Calculated properties

Crystal, System, Theory, Remark, Net Co growth per cycle (200 °C) [atoms/nm²], Net Si growth per cycle (200 °C) [atoms/nm²]
CpCo(CO)2/purge/SiHCl3/purge/H2/purge cycle for thermal CoSi2 ALD on the Co/Si-terminated CoSi2(110) substrate, "doses: 10 Pa for 2 s then 100 Pa for 10 s then 100 Pa for 10 s, with 5 s purges", a mean-field microkinetic model on optB88-vdW//rev-vdW-DF2 (worse than guessing on published processes), "this model missed its lab check; the precursor already loosens a ligand as it lands; the model has no sink for the precursor's carbon, so any that stays limits growth; self-limited growth, off the film's composition, with solid C favoured; the cycles swing, perhaps falsely, and their mean is taken", 0.46, 0.46